DFT results

At the r2SCAN level, Cu₅Al₄Si (space group C2/m) shows a formation energy from the elements of -0.12 eV/atom.
At the r2SCAN level, La₂O(CN₂)₂ (space group C2/c) shows a theoretical Eg of 3.70 eV.
According to HSE06, BeICl (space group Ima2) has a theoretical Eg of 5.60 eV.
According to PBEsol, Reuss's bound at 300 K, AlSiS₄ (space group C2/m) has a Reuss lower bound on the bulk modulus at T = 300 K from GGA-PBEsol of 34 GPa.
At the PBEsol level, RhGaGe (space group F4̄3m) shows an atomic volume of 16.7 Å3/atom.
At the r2SCAN level, TiRh (space group Cmcm) shows a r.m.s. velocity on the Fermi surface of 2.62 10⁵ m/s.
At the r2SCAN with independent particles and G0W0's gap, at 589 nm level, wurtzite ZnO (space group P63mc) (gap: G0W0, wavelength: 589, thickness: 500) shows a birefringence at 589 nm (if below the direct band gap) of 0.008.
At the PBEsol level, SrPd₂Zn₃ (space group P6/mmm) shows a ρel-ph (T = 300 K, lowest-resistivity direction) of 6.71 uOhm cm, a resistivity anisotropy ρ_max/ρ_min of 2.26 and a ρ(300 K) for 8 nm × 8 nm wire of 13.2 uOhm cm.
At the r2SCAN level, Ru₂RhB₄ (space group R3̄m) shows a formation energy from the elements of -0.32 eV/atom.
At the HSE06 level, tetragonal strontium magnesium tungstate shows an atomic volume of 12.3 Å3/atom.
At the r2SCAN level, magnesium fluoride (MgF₂) (space group Pbcn) shows a theoretical min. direct gap of 8.27 eV. Experimentally, MgF2 (P42/mnm) has a band gap of 12.0 eV.
At the r2SCAN level, Sr5Au2O8 (space group I4/mmm) shows a total magnetic moment per atom of 0.00 μ_B/atom.
At the HSE06 level, Na₂MgSnTe₄ (space group Pc) shows a theoretical min. direct gap of 1.54 eV.
At the evGW0 from PBE level, KCaCoH₆ (space group F4̄3m) shows a minimum direct band gap (evGW0) of 3.75 eV.
According to r2SCAN, LiGa₂Al₂ (space group I4/mmm) has a line resistivity at 8 nm linewidth and 300 K (square cross-section, r2SCAN) of 8.6 uOhm cm.
According to PBE, KPo (space group P6₃/mmc) has a formation energy from the elements of -0.72 eV/atom.
At the r2SCAN level, InAlO3 (space group R3c) shows an electron effective mass for density of states calculations of 0.32 m0, an effective electron mass mn* in the direction of lowest mass of 0.31 m0, a m*e along the heaviest axis of 0.35 m0, an interband spacing to the next-higher band at the electron band edge of 2.14 eV, a hole density-of-states effective mass of 7.54 m0 and a hole effective mass in the lightest direction of 2.45 m0.
According to r2SCAN+rVV10, PbAcSnF7 (space group R3m) has a formation energy from the elements of -3.32 eV/atom.
At the PBEsol level, ScGa₂O₃(BO₃) (space group P2₁/m) shows a crystal density of 4.39 g/cm3.
According to r2SCAN, alpha-quartz germania (space group P3₁21) has a formation energy from the elements of -1.76 eV/atom. Measurements on it find a formation enthalpy of -551 kJ/mol (hexagonal, 298 K).
According to r2SCAN, from the optical spectrum, Sc2Zr4Ru3Pd3 (space group P-3m1) has a free-carrier plasma frequency ωp of 4.21 eV.
According to PBE, Li₃TaS₄ (space group Pmmm) has a formation energy from the elements of -1.08 eV/atom.
According to r2SCAN, Rb₂CaHfO₄ (space group P2/c) has a crystal density of 5.87 g/cm3, an E_compound − E_competing phases of 19 meV atom⁻¹ and an E_coh per atom of 5.47 eV/atom.
At the r2SCAN, from the optical spectrum level, CaRh₆P₄ (space group P6̄m2) (wavelength: 633, thickness: 10) shows a free-carrier plasma frequency ωp of 2.90 eV.
At the r2SCAN level, MgNiAl2 (space group Cmcm) shows a line resistivity at 8 nm linewidth and 300 K (square cross-section, r2SCAN) of 16.6 uOhm cm.
At the r2SCAN level, In₂Ga₄O₉ (space group C2/m) shows an atomic volume of 11.7 Å3/atom.
According to r2SCAN, cubic zinc cyanide (space group P4̄3m) has a static εr of 3.0.
At the r2SCAN level, LiCuAl2 (space group Fm-3m) shows an atomic volume of 13.4 Å3/atom.
At the Boltzmann equation in PET-MAD, on a structure that the potential relaxed and DFT didn't level, Y₃ScO₆ (space group Ia3̄) (temperature: 300) shows an average lattice thermal conductivity at 300 K from the Boltzmann transport equation with a machine-learned potential of 8.03 W/(m·K), a κph at 300 K along the most thermally conductive direction, from the BTE using a machine learning potential (MLP) of 8.03 W/(m·K), a phonon thermal conductivity κph in the direction where it is lowest, from the Boltzmann equation with an ML potential at 300 K of 8.03 W/(m·K), a κL,max/κL,min at 300 K (MLIP, BTE) of 1.00, an orientation-averaged phonon thermal conductivity at 300 K excluding phonon-isotope scattering (BTE with MLIP force constants) of 8.03 W/(m·K) and an average phonon linewidth-to-frequency ratio at 300 K from the Boltzmann transport equation with a machine-learned interatomic potential of 1.8 %.
According to r2SCAN+U, Ni₃MnO₄ (space group Cmmm) has a max. atomic moment of 4.18 μ_B, a magnetisation μ0M of 0.00 T and a magnetic energy difference ΔE = E_other − EFM (lowest-energy other order) of -96 meV per magnetic atom.
According to r2SCAN+rVV10, Na₂LiI₅ (space group C2/m) has a total magnetic moment per atom of 0.00 μ_B/atom.
At the r2SCAN level, Ca₈Si₁₉O₄₀F₁₂ (space group P2) shows a static εr of 5.3.